| formula | symmetry | system | functional | remark | result |
|---|---|---|---|---|---|
| Hf3Ge2 | #127 | -1% biaxial strain in the (110) plane | CHGNet 0.3.0 (machine-learned potential) | - | strain energy E_s 1.459 meV/atom; average in-plane stress (tensile positive) -1.184 GPa |
| ordered Mg2Ge0.5Si0.5O4 | #12 | - | GGA-PBE | - | Debye temperature Θ_D from the average sound velocity 707.2 K |
| Pt2LaSi | #166 | - | TPSS | - | DOS within ~0.2 eV of E_F 0.441 states/eV per atom; mean Fermi velocity ⟨v_F⟩ 6.305 10⁵ m/s |
| ordered SnS0.25Se0.75 | #6 | - | rev-vdW-DF2 | - | atomic volume 26.7 Å³/atom |
| SnPbSe3 | #160 | - | TPSS | doubtful: it includes the strain energy of another functional's geometry | heat of formation -0.38 eV per atom |
| Al3Pt2 | #194 | on the lattice of Pt2Si3 | GGA-PBE | - | DOS within ~0.2 eV of E_F 0.422 states/eV per atom |
| NbTaTiN3 | #156 | at 5 GPa | r²SCAN | - | DOS within ~0.2 eV of E_F 0.392 states/eV per atom |
| Pt3Sn | #221 | on the lattice of VPt3 | GGA-PBE | without LO-TO splitting | maximum zone-center phonon frequency (no LO-TO splitting) 221 cm-1 |
| FeMnAs | #189 | +1.5% biaxial strain in the (10-10) plane, other dimensions held | GGA-PBE | - | calculated band gap 0.00 eV |
| ordered Ge0.5Si0.5O2 | #65 | -1% uniaxial strain along [100] | GGA-PBEsol | without LO-TO splitting | maximum zone-center phonon frequency (no LO-TO splitting) 882 cm-1 |
| InSc3O6 | #146 | - | MACE-MPA-0 (machine-learned potential) | - | heat of formation -3.18 eV per atom |
| Ge3Si | P-4m2 | - | PET-OMat-S (machine-learned potential) | - | atomic volume 22.9 Å³/atom |